Within rVV10, Zn substituting for As in AsSBr (P21/m) (1 in 8) is found to have an energy of substitution of -0.28 eV.
Within HSE06, a (110)-oriented film of MgZrZn<sub>2</sub> (approximately 12 Å thick, with Hf on the outermost Mg sites) is found to have a computed energy gap of 0.00 eV.
The (11-20) face of Ga<sub>3</sub>AlAs<sub>3</sub>Sb (R3m) (8.2 Å thin film) was studied in PBEsol, where its E<sub>vac</sub> − E<sub>CBM</sub> equals 4.12 eV.
Within MS1, WRh<sub>2</sub>Cu (I4/mmm) is found to have an average DOS within approximately ±0.2 eV of the Fermi level of 0.422 states/eV per atom and a mean magnitude of the group velocity on the Fermi surface of 5.774 10⁵ m/s.
Within r²SCAN, a neutral vanadium monovacancy (v<sub>V</sub>) (14-fold site) in Ti<sub>4</sub>V<sub>9</sub> (R-3m) (Ti-rich case, periodic cell with 52 atoms) is found to have a ΔE<sub>f</sub> of 2.09 eV.
A two-dimensional (2D) nanosheet of AsP (R-3m) (1L) was studied in rVV10 (remark: doubtful), where its IP equals 5.67 eV.
The (11-20) face of CuGeAsS (R3m) (3.8 Å thin film) was studied in r2SCAN+SOC, where its E<sub>vac</sub> − E<sub>CBM</sub> equals 4.19 eV.
Within PET-OMat-S (machine-learned potential), La2Pd3Zn6 (P-62m) is found to have an elastic stiffness constant C<sub>44</sub> of 15.05 GPa, a Poisson's ratio (Hill) of 0.395, a polycrystalline longitudinal sound velocity of 3.495 km s⁻¹, a speed of sound (shear waves, polycrystal) of 1.454 km s⁻¹ and a Debye temperature derived from elastic moduli of 181.5 K.
Within HSE06, a Na atom occupying a Mg lattice site (Na<sub>Mg</sub>) (site 3 of 3) in Mg<sub>5</sub>P<sub>8</sub> (C2/m) (sublattice concentration 1/20) (remark: doubtful: it includes the strain energy of another functional's geometry) is found to have an energy of substitution of 1.62 eV.
Within r²SCAN, a N atom occupying an O lattice site (N<sub>O</sub>) (next to 1 Ni and 3 Sc) in CaSc<sub>4</sub>NiO<sub>8</sub> (R3m) (sublattice concentration 1/16) is found to have a total spin magnetic moment of the cell of 3 Bohr magnetons and a largest local spin magnetic moment μ<sub>spin</sub> of 1.645 Bohr magnetons.
Within HSE06, the (110) face of Zr<sub>2</sub>RuZn (P4/mmm) (9.2 Å thin film) is found to have an average DOS within approximately ±0.2 eV of the Fermi level of 0.452 states/eV per atom.
Within LDA, the (010) face of MgCdSe<sub>2</sub> (Cm) (10.6 Å thin film) is found to have an E<sub>vac</sub> − E<sub>CBM</sub> of 4.21 eV.
A neutral F monovacancy (V<sub>F</sub>) (site 1 of 2) in LiH<sub>2</sub>AsOF<sub>6</sub> (Imma) (44-atom host supercell) was studied in HSE06 (remark: doubtful), where its computed maximum gap around the Fermi energy equals 2.642 eV.
Ti substituting for Mn (site 2 of 3) in VMn3Se6 (R3) (1 in 9) was studied in AM05 (remark: not the ground state), where its average DOS within approximately ±0.4 eV of the Fermi level equals 0.832 states/eV per atom, its spin polarization near the Fermi level equals 0.04 %, its total spin magnetic moment of the cell equals 27.16 Bohr magnetons and its largest local spin magnetic moment μ<sub>spin</sub> equals 3.215 Bohr magnetons.
The (11-20) face of scandium antimonide (P6<sub>3</sub>/mmc) (8.2 Å thin film) was studied in WC (remark: doubtful), where its average DOS within approximately ±0.2 eV of the Fermi level equals 0.164 states/eV per atom.
A Zn atom occupying a Ni lattice site (Zn<sub>Ni</sub>) (site 2 of 2) in ScSbNi<sub>2</sub>O<sub>6</sub> (R3) (sublattice concentration 1/8) was studied in PBEsol, where its total spin magnetic moment of the cell equals 1.999 Bohr magnetons and its largest local spin magnetic moment μ<sub>spin</sub> equals 1.428 Bohr magnetons.
Within r²SCAN, TiMo<sub>2</sub>RuN<sub>4</sub> (P-3m1) is found to have a computed energy gap of 0.00 eV.
The (101) face of PtTe (P4<sub>2</sub>/mmc) (10.2 Å thin film) was studied in HISS+SOC, where its IP equals 5.52 eV.
Within HSE06, KMgSbBr<sub>4</sub>Cl<sub>2</sub> (C2) is found to have a computed energy gap of 3.89 eV.
Ti<sub>3</sub>MoGa<sub>2</sub> (P4/mmm) was studied in r2SCAN-L, where its average DOS within approximately ±0.2 eV of the Fermi level equals 0.574 states/eV per atom.
The (100) face of LaY<sub>4</sub>As<sub>5</sub> (C2/m) (11.9 Å thin film) was studied in rMS-RPBEl, where its IP equals 3.77 eV.
A neutral Cl monovacancy (V<sub>Cl</sub>) in Sr<sub>2</sub>CoO<sub>2</sub>Cl<sub>2</sub> (I4/mmm) (relative to the pure elements, supercell of 35 atoms) was studied in r²SCAN (remark: doubtful: the run may have ended in a false, metastable or unconverged electronic or spin state), where its ΔE<sub>f</sub> equals 4.48 eV.
MgY<sub>3</sub>N (R-3c) was studied in r2SCAN+D3(BJ), where its average DOS within approximately ±0.2 eV of the Fermi level equals 0.718 states/eV per atom.
Within MS1, a neutral Sb-on-S antisite (Sb<sub>S</sub>) in Pd<sub>3</sub>Sb<sub>2</sub>S<sub>2</sub> (I2<sub>1</sub>3) (relative to the pure elements, supercell of 28 atoms) is found to have a ΔE<sub>f</sub> of 0.52 eV.
The (100) face of ZrMoGe (Pnma) (7.0 Å thin film) was studied in PBEsol, where its average DOS within approximately ±0.2 eV of the Fermi level equals 0.765 states/eV per atom.
A (110)-oriented film of Ti<sub>4</sub>RhAg (approximately 8 Å thick, with Cu on the outermost Rh sites) was studied in PBEsol, where its average DOS within approximately ±0.2 eV of the Fermi level equals 0.914 states/eV per atom, its spin polarization near the Fermi level equals 24.51 % and its largest local spin magnetic moment μ<sub>spin</sub> equals 0.849 Bohr magnetons.
Within vdW-DF-cx, a (001)-oriented film of nickel monosilicide (approximately 8 Å thick, with Co on the outermost Ni sites) is found to have a work function φ of 4.68 eV.
A Si atom occupying a Ga lattice site (Si<sub>Ga</sub>) in GaAl<sub>2</sub>C (P6<sub>3</sub>/mmc) (25% Si-doped) was studied in r2SCAN+D4, where its average DOS within approximately ±0.4 eV of the Fermi level equals 0.196 states/eV per atom.
Within PBEsol+D3(BJ), beryllium diphosphide (P2<sub>1</sub>/c) (remark: doubtful: it includes the strain energy of another functional's geometry) is found to have a formation enthalpy of -0.28 eV per atom.
A neutral Sn interstitial in La5Ir2Sn (Fmmm) (32-atom cell, from the pure elements) was studied in optB88-vdW (remark: doubtful: it includes the strain energy of another functional's geometry), where its ΔE<sub>f</sub> equals 0.36 eV.
Within PBEsol, the (11-20) surface of LiRuO3 (R-3c) (10.1 Å film) is found to have a surface formation energy of 1.16 J m⁻².
Within PBEsol, a B atom occupying a C lattice site (B<sub>C</sub>) in Sc<sub>5</sub>C (R-3m) (sublattice concentration 1/4) is found to have an average DOS within approximately ±0.4 eV of the Fermi level of 1.414 states/eV per atom.